Simulation summary

At the HSE06 level, La incorporated on the Al sublattice paired with interstitial O in corundum (Al2O3) (charge +1, spin 1/2, about C1 symmetry, nucleus: O with 1 O at 1.32 Å, 2 Al at 1.89 to 2.09 Å and 1 La at 2.61 Å, 1.32 Å from the atom with the most spin) shows a ¹⁷O isotropic hyperfine coupling constant of -26.6 MHz, an anisotropic part b of the ¹⁷O hyperfine interaction (A∥ = a_iso + 2b) of -57.4 MHz, a nuclear quadrupole coupling constant of ¹⁷O of -14.6 MHz, an electric field gradient asymmetry parameter of 0.71, a ∫(ρ↑ − ρ↓) dV over the atom's Voronoi cell of 0.299 electrons and a s-orbital spin population in the atom's PAW sphere of 0.005 electrons.
According to HSE06, La on Hf's site in HfO2 (Pca21) (charge +2, spin 3/2, about C1 symmetry, nucleus: O with 2 Hf at 2.01 to 2.12 Å, 1 O at 2.29 Å and 1 La at 2.48 Å, 2.29 Å from the atom with the most spin) (remark: a lower, rearranged state exists; the ground state is unsure; the defect's images may have set the spin's place; the electron may be partly the host's own) has a ¹⁷O isotropic hyperfine coupling constant of -15.2 MHz, an anisotropic part b of the ¹⁷O hyperfine interaction (A∥ = a_iso + 2b) of -19.2 MHz, a nuclear quadrupole coupling constant of ¹⁷O of -5.74 MHz, an electric field gradient asymmetry parameter of 0.55, a ∫(ρ↑ − ρ↓) dV over the atom's Voronoi cell of 0.355 electrons and a s-orbital spin population in the atom's PAW sphere of 0.008 electrons.
According to PBEsol on HSE06 geometries, Ga incorporated on the Zr sublattice paired with N incorporated on the O sublattice in monoclinic ZrO2 (No. 14) (charge -1, spin 1/2, on the O site with 3 Zr at a mean 2.09 Å, about C1 symmetry, nucleus: O with 1 Ga at 1.93 Å and 2 Zr at 2.01 to 2.13 Å, 2.82 Å from the atom with the most spin) (remark: this charge is never the stable one) has a ¹⁷O isotropic hyperfine coupling constant of -3.37 MHz, an anisotropic part b of the ¹⁷O hyperfine interaction (A∥ = a_iso + 2b) of -2.81 MHz, a nuclear quadrupole coupling constant of ¹⁷O of -1.83 MHz and a ∫(ρ↑ − ρ↓) dV over the atom's Voronoi cell of 0.016 electrons.